DFT results

Within GGA-PBEsol, a (311)-oriented surface of Mn1 U1 (Fd-3m) is found to have a surface energy per unit area of 2.41 J m⁻². A (10-10)-oriented surface of Al1 Mo3 Nb3 Sn1 (R3) was studied in r²SCAN+rVV10, where its surface energy per unit area equals 2.76 J m⁻². Within r2SCAN meta-GGA, a (110)-oriented surface of Ge1 S4 Y5 (I4/m) is found to have a surface energy per unit area of 0.96 J m⁻². A (10-11)-oriented surface of As2 Mg1 Mn2 (P-3m1) was studied in r2SCAN meta-GGA (remark: may be polar), where its surface energy per unit area equals 0.96 J m⁻².